the reaction Al(CH3O)* → Al* + CH3O* on Al-terminated Al3Ta(110) | r2SCAN+rVV10//rev-vdW-DF2 (remark: the same calculation in rev-vdW-DF2 missed its lab check; no saddle, as the path falls straight to the products) | peak energy of the proposed reaction pathway with respect to the adsorbed reactant: 0.39 eV